{"formula": "Ti4Mn3Au", "sg": "P4/mmm", "xc": "r2SCAN + SOC", "orbital moment μ_L of Au for spins parallel to the c axis [μB]": -0.001}
{"formula": "Ti6FeRh", "sg": "I4/mmm", "xc": "r2SCAN + SOC", "orbital moment μ_L of Fe for spins parallel to the c axis [μB]": 0.025, "orbital moment μ_L of Rh for spins parallel to the c axis [μB]": 0.015, "μ_orb of Fe (spins ∥ a) [μB]": 0.025, "μ_orb of Rh (spins ∥ a) [μB]": 0.017}
{"formula": "FeRhSe2", "sg": "P-4m2", "xc": "r2SCAN + SOC", "μ_orb of Fe (spins ∥ a) [μB]": 0.065, "orbital moment μ_L of Fe for spins parallel to the c axis [μB]": 0.031}
{"formula": "Ba3Mn2ZrO9", "sg": "P63/mmc", "xc": "r2SCAN + SOC", "orbital moment μ_L of Mn for spins parallel to the c axis [μB]": -0.013, "μ_orb of Mn (spins ∥ a) [μB]": -0.014}
{"formula": "HfZr3Mn8", "sg": "R3m", "xc": "r2SCAN + SOC", "orbital moment per Hf atom for M ∥ [0.19 −0.19 1] [μB]": -0.016}
{"formula": "CaCo2Si", "sg": "R-3m", "xc": "r2SCAN + SOC", "orbital moment μ_L of Si for spins parallel to the c axis [μB]": 0.003, "μ_orb of Si (spins ∥ a) [μB]": 0.000}
{"formula": "CrRuRh2", "sg": "Pmm2", "xc": "r2SCAN + SOC", "m_orb(Cr) for M ∥ b [μB]": 0.009, "orbital moment μ_L of Cr for spins parallel to the c axis [μB]": 0.007}
{"formula": "FePdPt2", "sg": "P4/mmm", "xc": "r2SCAN + SOC", "orbital moment μ_L of Fe for spins parallel to the c axis [μB]": 0.059, "orbital moment μ_L of Pd for spins parallel to the c axis [μB]": 0.018, "orbital moment μ_L of Pt for spins parallel to the c axis [μB]": 0.059, "μ_orb of Fe (spins ∥ a) [μB]": 0.061, "μ_orb of Pd (spins ∥ a) [μB]": 0.002, "μ_orb of Pt (spins ∥ a) [μB]": 0.086}